Formula  Symmetry  Case  Theory  Result
β-diarsenic tritelluride  R-3m  temperature: 600, bands: hse06, carriers: electrons, doping: 19  phonons at Γ and the response to a field (r2SCAN+rVV10)  effective polar phonon frequency in energy units 19 meV
Ru2GeSi  P21  temperature: 600, carriers: holes, doping: 19  r2SCAN meta-GGA  effective polar phonon frequency in energy units 37 meV; P-wave modulus M as provided to AMSET 337 GPa
hexagonal GST-124  R-3m  temperature: 600, bands: hse06, carriers: holes, doping: 19  phonons at Γ and the response to a field (r2SCAN+rVV10)  effective polar phonon frequency in energy units 17 meV